WMoSe2Te2 (space group Cm, No. 8), ultrathin sheet, 3 monolayers; rVV10; orientationally averaged effective hole mass (harmonic average) 2.060 mₑ
Ta2WMn (space group P4/mmm, No. 123); PBEsol; softest optical mode frequency at q = 0 (negative if unstable) 104.5 cm^-1
RhAl3 (space group P42/mnm), neutral Al vacancy (8-fold site), 32-atom cell; PBEsol; DOS near EF (about ±0.4 eV) 0.300 states/eV per atom
Sr3PdAl3Ge2 (space group P-62m, No. 189); r²SCAN; ΔHf -0.57 eV per atom
WRh5 (space group P-62m, No. 189), (10-10) face, 16.3 Å thick film; r²SCAN; E_vac − EF 4.45 eV
NbRhNi4 (space group F-43m, No. 216), neutral Rh on the Nb site, 24 atoms/cell; mBEEF; DOS near EF (about ±0.4 eV) 0.799 states/eV per atom; spin polarisation near the Fermi level -32.32 %; net μ_spin per cell 10.34 μ_B; largest atomic spin magnetic moment 0.802 μ_B
CaPt3B (space group P-6m2), neutral O interstitial, 30-atom cell; PBEsol; DOS near EF (about ±0.4 eV) 0.281 states/eV per atom
PdSiGe2P2 (space group P1, No. 1); r2SCAN+D3(BJ)-ATM; cell volume per atom 18.0 Å^3/atom
Ta4Pt4Al3In (space group P-43m); PBEsol; ΔHf -0.58 eV per atom
Ca3Mg3In8 (space group C2/m, No. 12), neutral O in an interstitial position, relative to the pure elements, supercell of 28 atoms; r²SCAN; formation energy -4.86 eV
V7Ru (space group Im-3m, No. 229), neutral vanadium vacancy (next to 2 Ru and 6 V), Ru-rich environment, 32 atoms per supercell; SevenNet-l3i5 (machine-learned potential); formation energy 1.86 eV
Ru4RhPt3 (space group P4mm, No. 99); LDA; calculated band gap 0.00 eV